DFT results

DFT (r2SCAN) predicts that tetragonal MgHgSi2As4 (I-4) (at T = 300 K) has a 50% quantile of the κ_L-weighted phonon frequency distribution of 28 1/cm and a 90% quantile of the κ_L-weighted phonon frequency distribution of 120 1/cm.

r2SCAN+rVV10 gives WSe2 (P63mc) (at 600 K) a κ_L ∥ a (within one 100 nm grain) of 15 W/m-K, an intragrain lattice thermal conductivity along b for a grain size of 100 nm of 15 W/m-K and a lattice contribution to the thermal conductivity along c within one grain of size 100 nm of 0.37 W/m-K.